DFT results

1. the gas-phase ion-pair formation e⁻ + P(iPr)Cl2 → P(iPr)Cl⁺ + Cl⁻ + e⁻: B2GP-PLYP-D3(BJ)//ωB97X-D3(BJ) (remark: not checked against measurements) 0 K thermochemical threshold energy 7.80 eV
2. gas-phase ion-pair formation e⁻ + SnMe3Br → SnMe2Br⁺ + CH3⁻ + e⁻: PBE0-D3(BJ)//ωB97X-D3(BJ) (remark: not checked against measurements) 0 K thermochemical threshold energy 9.79 eV
3. ionizing collision of an electron with a free AsO<sub>2</sub>Cl molecule producing AsO<sub>2</sub> + Cl⁺ + 2e: B2GP-PLYP-D3(BJ)//ωB97X-D3(BJ) (remark: not checked against measurements) 0 K thermochemical threshold energy 15.44 eV
4. gas-phase dissociative ionization e⁻ + Ta(SiMe3)F4 → Ta(SiMe3)F3⁺ + F + 2 e⁻: r2SCAN-D4//ωB97X-D3(BJ) (remark: not checked against measurements) 0 K thermochemical threshold energy 12.70 eV
5. LaCl<sub>2</sub>⁻ formation by electron attachment to gas-phase LaHCl<sub>2</sub> with loss of a neutral hydrogen atom: r2SCAN-D4//ωB97X-D3(BJ) (remark: not checked against measurements) 0 K thermochemical threshold energy 1.60 eV
6. ionizing electron–C<sub>2</sub>F<sub>5</sub> collision in the gas phase that yields the CF<sub>3</sub> cation, a neutral CF<sub>2</sub> fragment and 2 free electrons, parent molecule: pentafluoroethyl radical: PBE0-D3(BJ)//ωB97X-D3(BJ) (remark: not checked against measurements) 0 K thermochemical threshold energy 11.66 eV
7. O⁻ formation from gas-phase LaO by electron attachment with loss of atomic La: CCSD(T)//ωB97X-D3(BJ) (remark: not checked against measurements; includes a large, rough spin-orbit shift; spin-contaminated; an atom's spin-orbit lowering may be too small) 0 K thermochemical threshold energy 6.53 eV
8. the gas-phase dissociative ionization e⁻ + TiCl4(OH2) → TiCl4⁺ + H2O + 2 e⁻: B2GP-PLYP-D3(BJ)//ωB97X-D3(BJ) (remark: not checked against measurements) 0 K thermochemical threshold energy 11.57 eV
9. W(CF<sub>3</sub>)F<sub>4</sub>⁺ (rearranged) + F + 2e⁻ channel in the electron ionization of gas-phase W(CF<sub>3</sub>)F<sub>5</sub>: B2GP-PLYP-D3(BJ)//ωB97X-D3(BJ) (remark: not checked against measurements) 0 K thermochemical threshold energy 13.36 eV
10. ionizing collision of an electron with a free NbO(OH) molecule producing Nb(OH) + O⁺ + 2e: CCSD(T)//ωB97X-D3(BJ) (remark: not checked against measurements; a large triples correction) 0 K thermochemical threshold energy 21.13 eV
11. ionizing electron–InBr<sub>3</sub>(C<sub>2</sub>H<sub>4</sub>) collision in the gas phase that yields the InBr<sub>3</sub> cation, a neutral C<sub>2</sub>H<sub>4</sub> fragment and 2 free electrons: ωB97M-V//ωB97X-D3(BJ) (remark: not checked against measurements) 0 K thermochemical threshold energy 10.71 eV
12. dissociative electron capture by BCl<sub>2</sub>(NH<sub>2</sub>) in the gas phase giving BCl<sub>2</sub> + NH<sub>2</sub>⁻: CCSD(T)//ωB97X-D3(BJ) (remark: not checked against measurements) 0 K thermochemical threshold energy 5.03 eV
13. the gas-phase dissociative ionization e⁻ + InH3(NMe3) → InH3 + NMe3⁺ + 2 e⁻: B2GP-PLYP-D3(BJ)//ωB97X-D3(BJ) (remark: not checked against measurements) 0 K thermochemical threshold energy 8.70 eV
14. gas-phase dissociative ionization e⁻ + Mo(NtBu)2H2 → Mo(NtBu)2H + H⁺ + 2 e⁻: PBE0-D3(BJ)//ωB97X-D3(BJ) (remark: not checked against measurements) 0 K thermochemical threshold energy 16.60 eV
15. gas-phase ion-pair formation e⁻ + Cu(OH)(dmap) → Cu(dmap)⁺ + OH⁻ + e⁻, dmap: 1-dimethylamino-2-propoxo: r2SCAN-D4//ωB97X-D3(BJ) (remark: not checked against measurements) 0 K thermochemical threshold energy 8.68 eV
16. ionizing electron–RhCl(OH) collision in the gas phase that yields the RhCl cation, a neutral OH fragment and 2 free electrons: PBE0-D3(BJ)//ωB97X-D3(BJ) (remark: not checked against measurements) 0 K thermochemical threshold energy 11.89 eV
17. electron-induced heterolytic cleavage of gas-phase In(CF<sub>3</sub>) into the In cation and the CF<sub>3</sub> anion: PBE0-D3(BJ)//ωB97X-D3(BJ) (remark: not checked against measurements) 0 K thermochemical threshold energy 6.62 eV
18. gas-phase dissociative ionization e⁻ + Al2Me6 → AlMe3⁺ + AlMe3 + 2 e⁻: B2GP-PLYP-D3(BJ)//ωB97X-D3(BJ) (remark: not checked against measurements) 0 K thermochemical threshold energy 9.68 eV
19. gas-phase dissociative ionization e⁻ + ZnEt(NEtMe) → ZnEt⁺ + NEtMe + 2 e⁻: ωB97M-V//ωB97X-D3(BJ) (remark: not checked against measurements) 0 K thermochemical threshold energy 9.92 eV
20. the gas-phase dissociative ionization e⁻ + GeH(NH2)3 → GeH(NH2)2⁺ + NH2 + 2 e⁻: ωB97M-V//ωB97X-D3(BJ) (remark: not checked against measurements) 0 K thermochemical threshold energy 9.94 eV
21. ionizing collision of an electron with a free RhFCl molecule producing RhCl + F⁺ + 2e: ωB97M-V//ωB97X-D3(BJ) (remark: not checked against measurements) 0 K thermochemical threshold energy 21.35 eV
22. reaction CrOCl<sub>4</sub>(g) + e⁻ → CrCl<sub>4</sub>(g) + O⁻(g): ωB97M-V//ωB97X-D3(BJ) (remark: not checked against measurements; spin-contaminated) 0 K thermochemical threshold energy 0.36 eV
23. gas-phase dissociative electron attachment e⁻ + SbH2(OiPr) → SbH(OiPr) + H⁻: CCSD(T)//ωB97X-D3(BJ) (remark: not checked against measurements) 0 K thermochemical threshold energy 2.00 eV
24. gas-phase dissociative ionization e⁻ + RhMe(CO) → RhMe + CO⁺ + 2 e⁻: CCSD(T)//ωB97X-D3(BJ) (remark: not checked against measurements; some of this molecule's thresholds have a large triples correction; a ground state's spin is unsure) 0 K thermochemical threshold energy 16.17 eV
25. the gas-phase dissociative ionization e⁻ + Ti(CH2SiMe3)Cl3 → TiCl3 + CH2SiMe3⁺ (rearranged) + 2 e⁻: B2GP-PLYP-D3(BJ)//ωB97X-D3(BJ) (remark: not checked against measurements) 0 K thermochemical threshold energy 9.04 eV
26. reaction GaCl<sub>2</sub>(NH<sub>3</sub>)(g) + e⁻ → GaCl<sub>2</sub>⁻(g) + NH<sub>3</sub>⁺(g) + e⁻: PBE0-D3(BJ)//ωB97X-D3(BJ) (remark: not checked against measurements) 0 K thermochemical threshold energy 7.97 eV
27. gas-phase ion-pair process e⁻ + Zn(O<sub>2</sub>CH)<sub>2</sub> → Zn(O<sub>2</sub>CH)⁺ + O<sub>2</sub>CH⁻ + e⁻: PBE0-D3(BJ)//ωB97X-D3(BJ) (remark: not checked against measurements) 0 K thermochemical threshold energy 9.28 eV
28. the gas-phase dissociative ionization e⁻ + RuI2(CO)2 → RuI2(CO)⁺ + CO + 2 e⁻: CCSD(T)//ωB97X-D3(BJ) (remark: not checked against measurements; a ground state's spin is unsure) 0 K thermochemical threshold energy 10.26 eV
29. MoHCl<sub>2</sub>⁻ formation by electron attachment to gas-phase MoHCl<sub>3</sub> with loss of a neutral chlorine atom: B2GP-PLYP-D3(BJ)//ωB97X-D3(BJ) (remark: not checked against measurements) 0 K thermochemical threshold energy 1.57 eV
30. gas-phase dissociative ionization e⁻ + GeMe3(O2CH) → GeMe2(O2CH)⁺ + CH3 + 2 e⁻: r2SCAN-D4//ωB97X-D3(BJ) (remark: not checked against measurements) 0 K thermochemical threshold energy 9.33 eV
31. gas-phase dissociative ionization e⁻ + SiCl2(NMe3) → SiCl(NMe3)⁺ + Cl + 2 e⁻: B2GP-PLYP-D3(BJ)//ωB97X-D3(BJ) (remark: not checked against measurements) 0 K thermochemical threshold energy 10.17 eV
32. ionizing electron–W(CF<sub>3</sub>)F<sub>5</sub> collision in the gas phase that yields the WF<sub>5</sub> cation, a neutral CF<sub>3</sub> fragment and 2 free electrons: B2GP-PLYP-D3(BJ)//ωB97X-D3(BJ) (remark: not checked against measurements) 0 K thermochemical threshold energy 10.74 eV